crystal & space group & system & theory & remark & result \\
\hline
HfTi₂S₅Se & P3m1 & fixed HfZr₂S₅Se cell & rVV10 & - & min. optical phonon freq. at Γ (imag. as negative) -95.41 cm⁻¹ \\
BaMgZn₂Al₂ & P-3m1 & - & PBEsol & - & atomic volume 22.2 Å³ per atom \\
CuPt-ordered Ga₀.₅Al₀.₅As & - & - & GFN1-xTB (tight binding) & - & total energy with respect to the P-4m2 structure 4.60 meV per atom \\
Ag₂HgSnS₂TeSe & Cm & - & PBEsol & - & formation energy -0.19 eV/atom \\
KCoO₂ & P4/nmm & (001) plane strained biaxially by +2%, remaining dimensions unchanged & HSE06 & not the ground state & computed energy gap 2.89 eV \\
B2 FeSi & - & -2% isotropic strain within the (110) plane & r2SCAN & - & ⟨v_F⟩ 1.456 10⁵ m/s; strain energy per atom 13.12 meV per atom; ⟨σ_∥⟩ (tension positive) -11.02 GPa \\
Cd₂HgMgSe₄ & Pmm2 & - & PBEsol & - & bulk modulus K 50 GPa \\
Sn₂Si₈GeC & Cm & - & PET-OMat-S (machine-learned potential) & - & formation energy 0.18 eV/atom \\
MgZrGa2 & P4/mmm & - & PBEsol & without LO-TO splitting & maximum zone-center phonon frequency (no LO-TO splitting) 305 cm⁻¹ \\
AlB2-type CrB2 & P6/mmm & +2.25% shear strain between [1-100] and [11-20] & HSE06 & - & net spin moment 0.78 Bohr magnetons per atom \\
Mg₂Zn₂S₃Te & Amm2 & at p = 2 GPa & PBEsol & without LO-TO splitting & maximum zone-center phonon frequency (no LO-TO splitting) 402 cm⁻¹ \\
ordered Ta₀.₅Nb₀.₅As₂ & Cm & under uniaxial strain of -3% in the [001] direction & HISS+SOC & - & strain energy per atom 15.07 meV per atom; longitudinal stress in uniaxial tension (+) or compression (−) -9.609 GPa \\